PdTeBrCl in P-1 by r²SCAN+rVV10 → E_f -0.54 eV per atom
cesium thallium calcium bromide (Cs4TlCa3Br12) in Im-3m by r²SCAN+rVV10 → magnetic moment 0.00 μB/atom
barium ruthenium arsenide (BaRuAs) in P4/nmm by r²SCAN+rVV10 → perceptual lightness L* 65, a* coordinate in CIELAB color space 7, CIELAB yellow-blue coordinate b* -5, CIELAB chroma C* 9
intermetallic MgPdSn in P-62m by r2SCAN → E_f -0.52 eV per atom
Rh3PtGa in C2/c by r2SCAN → shortest Rh–Ga bond length 2.67 Å, shortest Rh–Pt bond length 2.67 Å, shortest Rh–Rh bond length 2.69 Å
intermetallic TaNb2Mn8Al in P3m1 by r2SCAN → slope of ln(magnetic moment) vs. ln(volume) 2.11, bulk modulus 97.6 GPa
LaI2 (lanthanum diiodide) in I4/mmm by r²SCAN+rVV10 → theoretical band gap including spin-orbit coupling 0.00 eV; vs experiment: band gap 0 eV (metallic, no gap)
intermetallic YSc5Al4 in P4/mmm by r2SCAN → bandwidth of hyperbolic dispersion 0.00 eV, average interband ε₂ between 800 and 2500 nm 34
C8H16Mn3N6O16 in P-1 by r²SCAN+U+rVV10 → bulk modulus K 33 GPa
SrNi2GeP in I4mm by r2SCAN → ħω_p (intraband, unscreened) 4.79 eV, minimum principal-axis bare plasma energy ħω_p,min 4.62 eV, lowest plasmon excitation energy 15.59 eV, plasmonic figure of merit −ε′/ε″ at 633 nm 0.43, fraction of incident sunlight absorbed by an opaque specimen 45 %, T_lum (film thickness 10 nm) 41 %
AgAuCl4 in C2/c by r²SCAN+rVV10 → Ag-site Vzz 3.28 ×10²¹ V/m², EFG asymmetry parameter η at the Ag site 0.02
CaCdAsH in R-3m by r2SCAN → in-plane (ab) hole effective mass 0.29 m_e, hole effective mass along the c axis 3.0 m_e